DFT results

6-cation-layer unsupported (101) slab of anatase TiO₂ (space group I41/amd), 1 Ba_Ti and 1 V_O in a bare 2×1 cell of 39 Å², dopants in the first subsurface cation layer
functional: r²SCAN+rVV10
remark: not checked against measurements
mean effective coordination number of Ba: 8.1
mean bond length of Ba: 2.791 Å
mean Bader charge of Ba: 1.65 e
shortest distance from Ba to O vacancy: 0.61 Å
mean change in the bond vectors far from the dopants: 0.01 Å

free-standing HfO₂ slab (parent phase: polar orthorhombic Pca21, orientation: (100), cation layers: 6), polar c axis, 1×2 surface cell (51 Å²), unpassivated, 1 Ba_Hf + 1 V_O per cell, Ba in the surface cation layer
functional: r²SCAN+rVV10
remark: not checked against measurements; the doped film is only metastable
mean effective coordination number of Ba: 4.3
mean bond length of Ba: 2.624 Å
mean Bader charge of Ba: 1.61 e
shortest distance from Ba to O vacancy: 1.94 Å
mean change in the bond vectors far from the dopants: 0.02 Å